Compound & Symmetry & Method & Remark & Energy of mixing from Hf2Nb2In and Hf2Nb2Zn in the I4/mmm structure [meV/atom] \\
\hline
Hf4Nb4ZnIn & Cmmm & AM05 & doubtful: it includes the strain energy of another functional's geometry & 10.24 \\